Simulation summary

When the reaction Si-H* + MoCl5 → Si-Cl* + MoHCl4 at a full inhibitor layer of butylphosphonic acid (bound by BuPO3H2 + H* → PC4H10O3* + H2; 5.1 per nm²), less one molecule per cell, on H-passivated Si(100)-2×1 with each dimer atom bonded to one H (A = 1.18 nm² per cell) is calculated with HSE06-D3(BJ)//r²SCAN+rVV10 (remark: not checked against measurements; a structure isn't fully relaxed; from a constrained structure, not a true saddle), the transition-state energy (relative to the separated reactants) is 1.32 eV and the shift of the transition-state energy by the inhibitor (inhibited less uninhibited surface, each at its best site) is 1.58 eV.
We ran rev-vdW-DF2//r²SCAN+rVV10 on the reaction Ru(EtCp)2 → Ru(EtCp)* + EtCp* (Ru(EtCp)2 = bis(ethylcyclopentadienyl)ruthenium) at a full inhibitor layer of trimethoxy(propyl)silane (bound by Si(nPr)(OMe)3 → SiC5H13O2* + CH2O* + ½ H2; 2.0 per nm²) on W(110) (clean surface) (A = 1.48 nm² per cell) (remark: not checked against measurements; a structure isn't fully relaxed; from a constrained structure, not a true saddle; includes a rearrangement of the surface; the inhibitors move aside, over an unknown barrier) and found that its transition-state energy (relative to the separated reactants) is 3.50 eV, its activation barrier (from the adsorbed state) is 4.42 eV and its shift of the transition-state energy by the inhibitor (inhibited less uninhibited surface, each at its best site) is 6.38 eV.
We ran rev-vdW-DF2//r²SCAN+rVV10 on the reaction Ru(EtCp)(dmpd) → C14H19Ru* + H* (by C-H scission; Ru(EtCp)(dmpd) = (2,4-dimethylpentadienyl)(ethylcyclopentadienyl)ruthenium) at a full inhibitor layer of butanal (bound by butanal → C4H7O* + ½ H2; 3.8 per nm²), less one molecule per cell, on Ru(0001) (clean surface) (A = 1.57 nm² per cell) (remark: not checked against measurements) and found that its transition-state energy (relative to the separated reactants) is 0.05 eV, its activation barrier (from the adsorbed state) is 0.66 eV, its shift of the transition-state energy by the inhibitor (inhibited less uninhibited surface, each at its best site) is 1.22 eV and its reaction energy (from the separated reactants to the adsorbed products) is -0.71 eV.
We ran rev-vdW-DF2//r²SCAN+rVV10 on the reaction [C4H10O3Si]H* + MoO2Cl2 → [C4H10O3Si]MoO2Cl* + HCl at a full inhibitor layer of butyltrihydroxysilane (bound by Si(nBu)(OH)3 + NH2* → SiC4H11O3* + NH3; 3.4 per nm²) on a-Si3N4 with an areal density of 4.3 per nm² for NH2 and 4.3 per nm² for NH (A = 1.16 nm² per cell) (remark: not checked against measurements; an unconfirmed saddle; its edge-sharing tetrahedra may be unusually reactive; one patch of a glass that a learned potential made; the slab has a lower form) and found that its transition-state energy (relative to the separated reactants) is 0.27 eV and its activation barrier (from the adsorbed state) is 0.60 eV.
We ran HSE06-D3(BJ)//r²SCAN+rVV10 on the reaction O-H* + Hf(NMe2)4 → O-Hf(NMe2)3* + HNMe2 (Hf(NMe2)4 = tetrakis(dimethylamido)hafnium) at a full inhibitor layer of ethanol (bound by EtOH + OH* → C2H5O* + H2O; 3.4 per nm²) on amorphous MoO3 with 4.1 OH/nm² (model of the native oxide on Mo) (A = 1.46 nm² per cell) (remark: not checked against measurements; from a constrained structure, not a true saddle; its electronic state is in doubt; may be too low, as electrons probably enter the slab's coarsely sampled conduction band; one patch of a glass that a learned potential made) and found that its transition-state energy (relative to the separated reactants) is -0.84 eV and its activation barrier (from the adsorbed state) is 0.87 eV.
We ran ωB97M-V//r²SCAN+rVV10 on the reaction O-H* + MoO2Cl2 → O-MoO2Cl* + HCl at a full inhibitor layer of (dimethylamino)trimethylsilane (bound by SiMe3(NMe2) + H* → SiC3H9* + C2H7N; 2.5 per nm²) on α-cristobalite SiO2(101) with 4.9 single silanols per nm² (1.63 nm² cell) (remark: not checked against measurements) and found that its transition-state energy (relative to the separated reactants) is 0.59 eV, its activation barrier (from the adsorbed state) is 1.01 eV, its reaction energy (from the separated reactants to the adsorbed products) is 0.00 eV and its reaction energy (from the separated reactants to the separated products) is -0.03 eV.
When the reaction [C6H8]H* + RuO4 → [C6H8]ORuO2(OH)* at a full inhibitor layer of 1-hexyne (bound by BuCCH → C6H9* + ½ H2; 6.1 per nm²) on Cu(111) (clean surface) (A = 1.48 nm² per cell) is calculated with optB88-vdW//r²SCAN+rVV10 (remark: not checked against measurements; an unconfirmed saddle), the transition-state energy (relative to the separated reactants) is 0.27 eV.
We ran RPBE//r²SCAN+rVV10 on the reaction MoCp2H2 → MoH2(C5H5)* + C5H5* (MoCp2H2 = bis(cyclopentadienyl)dihydridomolybdenum) on clean TiN(100) surface (A = 1.16 nm² per cell) (remark: r2SCAN+rVV10 missed its lab check on barriers; a higher saddle may lie on the way; crowded by its periodic images) and found that its transition-state energy (relative to the separated reactants) is 0.39 eV.
When the reaction [C5H13O2Si]* + Ru(tmm)(CO)3 → [C5H13O2Si]Ru(tmm)(CO)2* + CO (Ru(tmm)(CO)3 = tricarbonyl(trimethylenemethane)ruthenium) at a full inhibitor layer of trimethoxy(propyl)silane (bound by Si(nPr)(OMe)3 + H* → SiC5H13O2* + CH4O; 2.5 per nm²) on amorphous HfO2 surface with an OH density of 6.7 nm⁻² (A = 1.19 nm² per cell) is calculated with optB88-vdW//r²SCAN+rVV10 (remark: not checked against measurements; one patch of a glass that a learned potential made), the transition-state energy (relative to the separated reactants) is 1.07 eV, the activation barrier (from the adsorbed state) is 1.74 eV, the reaction energy (from the separated reactants to the adsorbed products) is 0.99 eV and the reaction energy (from the separated reactants to the separated products) is 1.01 eV.
When the reaction [C5H7O2]* + MoCp2H2 → H* + [C5H7O2]MoH(C5H5)2* (MoCp2H2 = bis(cyclopentadienyl)dihydridomolybdenum) at a full inhibitor layer of acetylacetone (enol) (bound by Hacac → C5H7O2* + ½ H2; 3.3 per nm²) on Mo(110) (clean surface) (A = 1.54 nm² per cell) is calculated with optB88-vdW//r²SCAN+rVV10 (remark: not checked against measurements; from a constrained structure, not a true saddle; its electronic state is in doubt), the transition-state energy (relative to the separated reactants) is 5.83 eV and the activation barrier (from the adsorbed state) is 6.57 eV.
When the reaction MoCl5 → MoCl4* + Cl* at a full inhibitor layer of butylphosphonic acid (bound by BuPO3H2 + OH* → PC4H10O3* + H2O; 1.4 per nm²), less one molecule per cell, on a-WO3 with 4.1 OH/nm² (W native oxide model) (A = 1.46 nm² per cell) is calculated with r²SCAN+rVV10 (remark: not checked against measurements; an unconfirmed saddle; one patch of a glass that a learned potential made), the transition-state energy (relative to the separated reactants) is -1.01 eV, the activation barrier (from the adsorbed state) is 0.01 eV and the shift of the transition-state energy by the inhibitor (inhibited less uninhibited surface, each at its best site) is -0.27 eV.
When the reaction Al-O + H2O → Al-OH + H-O of one molecule with one Al-O bond in vitreous Al3O3N (one typical 1.72 Å Al–O bond, bonded neighbours: 3 O and 1 N for the target Al, 3 Al for the outgoing O, whose back-bonds lie at 109° and 144° to the bond) is calculated with r²SCAN+rVV10 (remark: barely checked against measurements; a learned potential made the glass; other bonds change too; probably about 0.2 eV too low, to judge by coupled cluster on molecules; the search is unsure in glasses with a metal; the attacked bond doesn't fully break; includes a lasting rearrangement of the glass), the transition-state energy (relative to the free gas and the empty glass) is 1.41 eV.